r2SCAN on r2SCAN+rVV10 geometries run on bare amorphous Al2O3, reacted TiCl4 (split into Cl3Ti (on Al and O) and Cl (on Al)), coverage 0.90 per nm² (remark: one small patch, and a learned potential made the glass; other products may be lower) finished: shift of the vacuum level by the adsorbate (relative to the adsorbate-free surface) = 0.02 eV
r2SCAN on r2SCAN+rVV10 geometries run on hydroxylated monoclinic ZrO2(-111) surface (4.5 bridging OH/nm²), adsorbed product of the step O-Zr(C5H5)(NMe2)2* + H2O → O-Zr(C5H5)(NMe2)(OH)* + HNMe2 (earlier: ZrCp(NMe2)3 binds at O-H and loses NMe2 as HNMe2), coverage 0.75 per nm² (remark: the product may have lower forms) finished: shift of the vacuum level by the adsorbate (relative to the adsorbate-free surface) = -0.22 eV
r2SCAN on r2SCAN+rVV10 geometries run on hydroxylated monoclinic HfO2 (-111) facet with 2.3 terminal OH and 2.3 μ-OH groups per nm², reacted HCOOH (split into CHO2 (on Hf) and H (on O)), coverage 0.76 per nm² (remark: other products may be lower) finished: shift of the vacuum level by the adsorbate (relative to the adsorbate-free surface) = -0.41 eV
r2SCAN on r2SCAN+rVV10 geometries run on Si(100)(2×1) with 0.5 ML NH2 and 0.5 ML H paired on each dimer, with NH2 confined to one side of the row, intact adsorbed AlCl3, coverage 0.85 per nm² finished: shift of the vacuum level by the adsorbate (relative to the adsorbate-free surface) = 1.16 eV
r2SCAN on r2SCAN+rVV10 geometries run on Si0.5Ge0.5(100) with OH and H coadsorbed at the Si and Ge sites, respectively, of every dimer, on alternate sides of the row, adsorbed product of the step O-H* + SiMe3(NMe2) → O-SiMe3* + HNMe2, coverage 0.82 per nm² (remark: one random arrangement of the alloy; the product may have lower forms) finished: shift of the vacuum level by the adsorbate (relative to the adsorbate-free surface) = -0.08 eV
r2SCAN on r2SCAN+rVV10 geometries run on (NH2 + H)/AlN(10-10) (one Al-NH2 bond per top Al, one N-H bond per top N), adsorbed product of the step N-H* + N-AlMe2* → (N)2AlMe* + CH4 (earlier: AlMe3 monomer binds at N-H and loses Me as CH4), coverage 1.08 per nm² (remark: the product may have lower forms) finished: shift of the vacuum level by the adsorbate (relative to the adsorbate-free surface) = 0.07 eV
r2SCAN on r2SCAN+rVV10 geometries run on α-cristobalite SiO2(101) with 4.9 single silanols per nm², adsorbed product of the step O-AlCl2* + NH3 → O-AlCl(NH2)* + HCl (earlier: AlCl3 monomer binds at O-H and loses Cl as HCl), coverage 0.61 per nm² (remark: the product may have lower forms) finished: shift of the vacuum level by the adsorbate (relative to the adsorbate-free surface) = -0.06 eV
r2SCAN on r2SCAN+rVV10 geometries run on clean β-Ga2O3(010) surface, reacted acetylacetone (enol) (split into C5H7O2 (on Ga) and H (on O)), coverage 0.73 per nm² (remark: the surface is metastable, as it has a lower form; other products may be lower) finished: shift of the vacuum level by the adsorbate (relative to the adsorbate-free surface) = -1.35 eV